First-principles data

barium iodate (R3) by PBE -> calculated direct gap E_g^dir 3.55 eV
spinel CdRh2O4 by r2SCAN -> formation energy per atom -1.06 eV atom⁻¹
BiTe2Br4 (P-1) by r2SCAN+rVV10 -> atomic volume 35.1 Å³ per atom
CaFe11O16 (Cm) by r2SCAN+U -> net magnetic moment μ 0.00 Bohr magnetons per atom
LaNd2Ta3O12 (Cmc2_1) by r2SCAN -> atomic volume 13.5 Å³ per atom
SeICl3 (I-43m) by r2SCAN+D4 -> ρ_calc 3.03 g cm⁻³, signed distance to the hull of all other phases (positive above) 53 meV atom⁻¹
Co3MnS4 (Pm) by r2SCAN -> net magnetic moment μ 0.25 Bohr magnetons per atom
Ti3Re2Si3 (P63/mcm) by the learned potential PET-MAD, at its own relaxed structure and not DFT's -> V_0 (MLIP-relaxed structure) 14.61 Å³ per atom, formation energy from a machine learning potential at its own optimized geometries -0.661 eV atom⁻¹, ML-potential decomposition energy (negative if stable, all structures relaxed with the same potential) 136 meV atom⁻¹
RbMn2NTe (I4mm) by r2SCAN -> ρ_calc 4.98 g cm⁻³, cohesion energy 3.40 eV atom⁻¹
LiScTi2O6 (Pmc21) by r2SCAN -> shear modulus 90.7 GPa, E 233 GPa
Ti3Ta2N6 (C2/m) by PBEsol -> atomic volume 10.3 Å³ per atom
MgVO3 (P-1) by r2SCAN+U -> net magnetic moment μ 0.00 Bohr magnetons per atom